Computed values

PBEsol (partly with r2SCAN force constants) + T-matrix and Boltzmann transport run on 3C-SiC, Fe_C defect, defect charge +1, 1 unpaired spin, Fe shifted off its lattice site, akin to an interstitial-vacancy complex, no phonon scattering by electrons or holes, 1E20 defects/cc, single-mode RTA at 300 K (remark: the same calculation in r2SCAN missed its lab check on dopants that give free carriers; the defect's scattering is probably a little low; leaves out scattering by the defect's spin or reorientation; may not be converged in the phonon mesh; from a small supercell, whose images affect the defect strongly; rough, as it relaxed to another structure than r2SCAN's; that move may be an artifact of one k-point; sensitive to a small gap between the defect's levels) finished: phonon frequency (below which 50% of the heat is carried) = 1.8 THz, phonon mean free path (below which 50% of the heat is carried) = 2900 nm
HSE06 (partly with r2SCAN force constants) + T-matrix and Boltzmann transport run on zinc-blende InP (space group F-43m, cubic), Se_P defect, defects of charge +1 at 1×10²⁰ cm⁻³, 300 K, single-mode relaxation time approximation, no scattering by free electrons or holes (remark: the same calculation in r2SCAN missed its lab check on dopants that give free carriers; the defect's scattering is probably a little low) finished: phonon frequency (below which 50% of the heat is carried) = 1.4 THz, phonon mean free path (below which 50% of the heat is carried) = 430 nm
PBEsol (partly with r2SCAN force constants) + T-matrix and Boltzmann transport run on zinc-blende AlSb, Ni_i defect, 1e20 neutral defects per cm³ at 300 K, in the relaxation time approximation (remark: the same calculation in r2SCAN missed its lab check) finished: phonon frequency (below which 50% of the heat is carried) = 1.0 THz, phonon mean free path (below which 50% of the heat is carried) = 640 nm
HSE06 (partly with r2SCAN force constants) + T-matrix and Boltzmann transport run on beta-Si3N4, Au_Si defect, RTA at 300 K, 1×10²⁰ cm⁻³ defects in the -3 charge state, Au displaced from the lattice site on relaxation, without phonon–carrier scattering (remark: the same calculation in r2SCAN missed its lab check on dopants that give free carriers; the defect's scattering is probably a little low; this method makes the pure crystal's conductivity far too high) finished: phonon frequency (below which 50% of the heat is carried) = 4.9 THz, phonon mean free path (below which 50% of the heat is carried) = 45 nm
HSE06 (partly with r2SCAN force constants) + T-matrix and Boltzmann transport run on MgO (space group Fm-3m), C on O's site, charge +4, C relaxed off the site, like an interstitial beside a vacancy, no free-carrier scattering, 1e20 defects/cm³, 300 K, relaxation-time approximation (remark: the same calculation in r2SCAN missed its lab check on dopants that give free carriers; the defect's scattering is probably a little low) finished: phonon frequency (below which 50% of the heat is carried) = 4.9 THz, phonon mean free path (below which 50% of the heat is carried) = 29 nm
PBEsol (partly with r2SCAN force constants) + T-matrix and Boltzmann transport run on alpha-Al2O3, As_Al defect, 1e20 neutral defects per cm³ at 300 K, in the relaxation time approximation (remark: the same calculation in r2SCAN missed its lab check) finished: phonon frequency (below which 50% of the heat is carried) = 3.9 THz, phonon mean free path (below which 50% of the heat is carried) = 44 nm
r2SCAN + T-matrix and Boltzmann transport run on α-Ga2O3, Mo_Ga defect, defects of charge +3 at 1×10²⁰ cm⁻³, 300 K, single-mode relaxation time approximation, no scattering by free electrons or holes (remark: this method missed its lab check on dopants that give free carriers; the defect's scattering is probably a little low; the change in the bonds probably reaches beyond the atoms calculated) finished: phonon frequency (below which 50% of the heat is carried) = 2.3 THz, phonon mean free path (below which 50% of the heat is carried) = 67 nm
r2SCAN + T-matrix and Boltzmann transport run on rutile SnO2, Ni_Sn defect, 1e20 neutral defects per cm³ at 300 K, in the relaxation time approximation (remark: this method missed its lab check) finished: phonon frequency (below which 50% of the heat is carried) = 2.7 THz, phonon mean free path (below which 50% of the heat is carried) = 91 nm
HSE06 (partly with r2SCAN force constants) + T-matrix and Boltzmann transport run on c-BN, Cu_i defect, defects of charge -1 at 1×10²⁰ cm⁻³, 300 K, single-mode relaxation time approximation, no scattering by free electrons or holes (remark: the same calculation in r2SCAN missed its lab check on dopants that give free carriers; the defect's scattering is probably a little low; from a small supercell, whose images affect the defect strongly) finished: phonon frequency (below which 50% of the heat is carried) = 9.0 THz, phonon mean free path (below which 50% of the heat is carried) = 87 nm
r2SCAN + T-matrix and Boltzmann transport run on zinc-blende AlAs, C_Al defect, defects of charge +1 at 1×10²⁰ cm⁻³, 300 K, single-mode relaxation time approximation, no scattering by free electrons or holes (remark: this method missed its lab check on dopants that give free carriers; the defect's scattering is probably a little low) finished: phonon frequency (below which 50% of the heat is carried) = 1.8 THz, phonon mean free path (below which 50% of the heat is carried) = 450 nm
PBEsol (partly with r2SCAN force constants) + T-matrix and Boltzmann transport run on diamond-cubic Ge (space group Fd-3m, cubic), Se_Ge defect, 1e20 neutral defects per cm³ at 300 K, in the relaxation time approximation (remark: the same calculation in r2SCAN missed its lab check; rough, as its electronic state depends on the k-points; the host's gap nearly or wholly closes in this functional; the force constants are rough) finished: phonon frequency (below which 50% of the heat is carried) = 0.99 THz, phonon mean free path (below which 50% of the heat is carried) = 600 nm
PBEsol (partly with r2SCAN force constants) + T-matrix and Boltzmann transport run on c-BAs, Sn_As defect, defects of charge -1 at 1×10²⁰ cm⁻³, 300 K, single-mode relaxation time approximation, no scattering by free electrons or holes (remark: the same calculation in r2SCAN missed its lab check on dopants that give free carriers) finished: phonon frequency (below which 50% of the heat is carried) = 3.5 THz, phonon mean free path (below which 50% of the heat is carried) = 230 nm
r2SCAN + T-matrix and Boltzmann transport run on zinc-blende GeSi (space group F-43m), V on Ge's site, ordered model, charge -1, 2 unpaired electrons, no free-carrier scattering, 1e20 defects/cm³, 300 K, relaxation-time approximation (remark: this method missed its lab check on dopants that give free carriers; leaves out scattering by the defect's spin or reorientation; the real, disordered material conducts heat much less well) finished: phonon frequency (below which 50% of the heat is carried) = 1.7 THz, phonon mean free path (below which 50% of the heat is carried) = 580 nm
PBEsol (partly with r2SCAN force constants) + T-matrix and Boltzmann transport run on wurtzite BeO (space group P63mc, hexagonal), H_O defect, defects of charge +1 at 1×10²⁰ cm⁻³, 300 K, single-mode relaxation time approximation, no scattering by free electrons or holes (remark: the same calculation in r2SCAN missed its lab check on dopants that give free carriers; the defect's scattering is probably a little low) finished: phonon frequency (below which 50% of the heat is carried) = 7.5 THz, phonon mean free path (below which 50% of the heat is carried) = 58 nm
HSE06 (partly with r2SCAN force constants) + T-matrix and Boltzmann transport run on zinc-blende BP, Si_i defect, 1e20 neutral defects per cm³ at 300 K, in the relaxation time approximation (remark: the same calculation in r2SCAN missed its lab check; from a small supercell, whose images affect the defect strongly) finished: phonon frequency (below which 50% of the heat is carried) = 2.9 THz, phonon mean free path (below which 50% of the heat is carried) = 1100 nm
HSE06 (partly with r2SCAN force constants) + T-matrix and Boltzmann transport run on wurtzite ZnO (space group P63mc, hexagonal), Nb_Zn defect, defects of charge +3 at 1×10²⁰ cm⁻³, 300 K, single-mode relaxation time approximation, no scattering by free electrons or holes (remark: the same calculation in r2SCAN missed its lab check on dopants that give free carriers; the defect's scattering is probably a little low; the change in the bonds probably reaches beyond the atoms calculated) finished: phonon frequency (below which 50% of the heat is carried) = 1.5 THz, phonon mean free path (below which 50% of the heat is carried) = 180 nm
HSE06 (partly with r2SCAN force constants) + T-matrix and Boltzmann transport run on zinc-blende GaAs, O_As defect, defects of charge +1 at 1×10²⁰ cm⁻³, 300 K, single-mode relaxation time approximation, no scattering by free electrons or holes (remark: the same calculation in r2SCAN missed its lab check on dopants that give free carriers; the defect's scattering is probably a little low) finished: phonon frequency (below which 50% of the heat is carried) = 1.4 THz, phonon mean free path (below which 50% of the heat is carried) = 160 nm
HSE06 (partly with r2SCAN force constants) + T-matrix and Boltzmann transport run on ZnInGaO4 (space group R3m), Al on Ga's site, ordered model, neutral, 1e20 defects/cm³, 300 K, relaxation-time approximation (remark: the same calculation in r2SCAN missed its lab check; the real, disordered material conducts heat much less well) finished: phonon frequency (below which 50% of the heat is carried) = 1.8 THz, phonon mean free path (below which 50% of the heat is carried) = 180 nm
PBEsol (partly with r2SCAN force constants) + T-matrix and Boltzmann transport run on c-In2O3, S_O defect, 1e20 neutral defects per cm³ at 300 K, in the relaxation time approximation (remark: the same calculation in r2SCAN missed its lab check) finished: phonon frequency (below which 50% of the heat is carried) = 1.4 THz, phonon mean free path (below which 50% of the heat is carried) = 120 nm
r2SCAN + T-matrix and Boltzmann transport run on monoclinic HfO2, H_i defect, defects of charge +1 at 1×10²⁰ cm⁻³, 300 K, single-mode relaxation time approximation, no scattering by free electrons or holes (remark: this method missed its lab check on dopants that give free carriers; the defect's scattering is probably a little low; the host's anharmonic force constants fit less well than usual) finished: phonon frequency (below which 50% of the heat is carried) = 2.3 THz, phonon mean free path (below which 50% of the heat is carried) = 42 nm
PBEsol (partly with r2SCAN force constants) + T-matrix and Boltzmann transport run on zinc-blende GaP (space group F-43m), Hf on Ga's site, charge +1, no free-carrier scattering, 1e20 defects/cm³, 300 K, relaxation-time approximation (remark: the same calculation in r2SCAN missed its lab check on dopants that give free carriers; the defect's scattering is probably a little low; from a small supercell, whose images affect the defect strongly) finished: phonon frequency (below which 50% of the heat is carried) = 1.2 THz, phonon mean free path (below which 50% of the heat is carried) = 400 nm
HSE06 (partly with r2SCAN force constants) + T-matrix and Boltzmann transport run on zinc-blende AlP (space group F-43m), S on P's site, charge +1, no free-carrier scattering, 1e20 defects/cm³, 300 K, relaxation-time approximation (remark: the same calculation in r2SCAN missed its lab check on dopants that give free carriers; the defect's scattering is probably a little low) finished: phonon frequency (below which 50% of the heat is carried) = 3.0 THz, phonon mean free path (below which 50% of the heat is carried) = 210 nm
r2SCAN + T-matrix and Boltzmann transport run on C (space group Fd-3m), F on C's site, neutral, 1 unpaired electron, 1e20 defects/cm³, 300 K, relaxation-time approximation (remark: this method missed its lab check; leaves out scattering by the defect's spin or reorientation) finished: phonon frequency (below which 50% of the heat is carried) = 5.4 THz, phonon mean free path (below which 50% of the heat is carried) = 1800 nm
PBEsol (partly with r2SCAN force constants) + T-matrix and Boltzmann transport run on wurtzite AlN (space group P63mc, hexagonal), Ni_i defect, RTA at 300 K, q = +2, S = 2/2, n_def = 1×10²⁰ cm⁻³, without phonon–carrier scattering (remark: the same calculation in r2SCAN missed its lab check on dopants that give free carriers; the defect's scattering is probably a little low; leaves out scattering by the defect's spin or reorientation) finished: phonon frequency (below which 50% of the heat is carried) = 3.2 THz, phonon mean free path (below which 50% of the heat is carried) = 380 nm